gaseous WF, name: tungsten monofluoride by ωB97M-V//ωB97X-D3(BJ) (remark: not checked against measurements) => vertical EA 1.35 eV, adiabatic electron affinity 1.36 eV, VDE of the anion 1.40 eV
bare a-InGaZnO4, surface Ga atom (bonded to 3 O; 2.5 Å below the adsorbate-free surface's top heavy atom) beside reacted Si2H6 (split into H3OSi (with O from the slab, with no bond to the surface) and SiH3 (on O)), adsorption density 0.86 nm⁻² by r2SCAN ΔSCF on r2SCAN+rVV10 geometries (remark: its lab check passed, but had no case like this; one small patch, and a learned potential made the glass; other products may be lower) => gallium 2p3/2 core-electron binding energy shift (ΔCEBE) from the same level in the substrate -0.13 eV, initial-state contribution to the Ga 2p3/2 core-level shift relative to the substrate peak 0.29 eV, relaxation contribution to the Ga 2p3/2 chemical shift with respect to the substrate peak -0.42 eV